Simulation summary

compound & system & theory & remark & core-level W 4f7/2 binding energy (from the Fermi level, calibrated to one measured line) [eV] & core-level W 4f7/2 binding-energy shift (relative to the substrate's own line) [eV] & initial-state part of the W 4f7/2 shift (relative to the substrate's own line) [eV] & final-state (screening) part of the W 4f7/2 shift (relative to the substrate's own line) [eV] \\
\hline
W(110) (clean surface) & surface W atom (bonded to 10 W, and to O of the adsorbate; 0.1 Å above the adsorbate-free surface's top heavy atom) beside intact adsorbed SiMe3(OMe), surface coverage 0.88 nm⁻² & r2SCAN ΔSCF on r2SCAN+rVV10 geometries & its lab check passed, but had no case like this & 31.39 & 0.00 & 0.14 & -0.14 \\